First-principles data

ordered Hf0.5Zr0.5O2 (110) [I4_1/a, no. 88], d_slab = 5.4 Å; PBE0@PBE; valence band maximum below the vacuum level 6.8 eV
Co2FeAl [Fm-3m], (110) surface, 6.0 Å film; DFT (PBEsol); DOS within ~0.2 eV of EF 0.815 states/eV per atom; spin polarization ratio near the Fermi energy -41.67 %; max. atomic spin moment ms 2.704 μB
Ga3N4Y [Pm, no. 6]; GFN1-xTB (tight binding) (remark: doubtful: it relaxed to a cell whose proportions differ from the given one's by over 8%); volume 12 Å^3/atom
ilmenite-type ZnSnO3 [R-3], (0001) surface, 18.7 Å film; PBEsol+D3(BJ) (remark: doubtful: it includes the strain energy of another functional's geometry); surface energy 1.1 J m-2
ordered Ba0.5Sr0.5Zr0.5Ti0.5O3 [Pmm2, no. 25]; vdW-DF-C09 (remark: doubtful); reciprocal of the direction-averaged inverse hole effective mass 1.208 mₑ
O4SiTi (100) [Cmmm, no. 65], d_slab = 6.3 Å; DFT (PBE); average distance from each atom to its closest neighbor 1.762 angstrom; extent of the slab's atomic coordinates along the surface normal 5.931 angstrom; min. internuclear distance 1.656 angstrom
ordered Ge0.125Sn0.875 [P-43m, no. 215], indium substitutional on germanium (InGe), 1/4 substitution; DFT (r2SCAN) (remark: doubtful: it includes the strain energy of another functional's geometry); substitution energy E_sub -0.3 eV
PdNi [R-3m], (11-20) surface, 8.0 Å film; DFT-LDA; total magnetic moment per atom 0.5 μB per atom
GeNiPtSi (100) [Pmn2_1, no. 31], d_slab = 5.4 Å; DFT (PBE); vacuum work function 4.6 eV
β-TaNO [P21/c], (001) surface, 5.2 Å film; DFT (PBE); valence band maximum below the vacuum level 6.4 eV
ordered Cd0.5Hg0.5S0.5Se0.5 (11-20) [R3m, no. 160], d_slab = 6.4 Å; DFT-LDA; valence band maximum below the vacuum level 5.8 eV
PtSi2Ti [Pmn2_1, no. 31]; DFT (PBE); DOS within ~0.2 eV of EF 0.370 states/eV per atom